DFT results

orthorhombic CoNiPt2 in Pmmm (superlattice period 1 + 1) was studied in EAM (force field), where its volume equals 12.8 Å³/atom.
Within HSE12, NbMoAs2 in Pc (2 + 2 superlattice) is found to have a theoretical band gap of 0.00 eV.